| formula | space group | functional | result |
|---|---|---|---|
| Si2ZrTiO8 | #44 | HSE06 | theoretical smallest valence-to-conduction band gap at the same k-point 3.692 eV |
| TiTaMoIr | F-43m | PBEsol | bulk modulus B_0 254 GPa |